First-principles data

Calculations on orthorhombic In2Ru (space group Fddd) with r2SCAN yield a formation energy per atom of -0.03 eV atom⁻¹.
Calculations on BiSb (space group P4/mmm) (started as Pm) with r2SCAN yield a formation energy per atom of 0.08 eV atom⁻¹.
Calculations on Ga4TeSe3 (space group P3m1) with r²SCAN+rVV10 (remark: doubtful: it includes the strain energy of another functional's geometry) yield a formation energy per atom of -0.58 eV atom⁻¹.
Calculations on monoclinic AuBi2PdSn6 (space group C2) with MACE-MPA-0 (machine-learned potential) yield a formation energy per atom of -0.13 eV atom⁻¹.
Calculations on ZrTi2N3 (space group Immm) with PET-OMat-S (machine-learned potential) yield a formation energy per atom of -1.75 eV atom⁻¹.
Calculations on rhombohedral BiO6Ru2Sc (space group R3) with r²SCAN+rVV10 yield a formation energy per atom of -1.70 eV atom⁻¹.
With LDA, we obtain for orthorhombic ordered Ta0.5Nb0.5N (space group Pmm2) (Pmm2-ordered, unlike-pair fraction 17%) a formation energy per atom of -1.80 eV atom⁻¹.
With AM05, we obtain for MgTi11Si8 (space group P4/m) (remark: doubtful: it includes the strain energy of another functional's geometry) a formation energy per atom of -0.79 eV atom⁻¹.
With PBEsol, we obtain for orthorhombic Cu5IrTi3W (space group Amm2) a formation energy per atom of -0.09 eV atom⁻¹.
Calculations on hexagonal GaIr2Sb (space group P-6m2) with r2SCAN (remark: doubtful: it includes the strain energy of another functional's geometry) yield a formation energy per atom of -0.29 eV atom⁻¹.
Calculations on half-Heusler RuSbTi with LDA yield a formation energy per atom of -0.45 eV atom⁻¹.
With PBE, we obtain for Zn6CN2Te (space group Pmn21) a formation energy per atom of 0.26 eV atom⁻¹.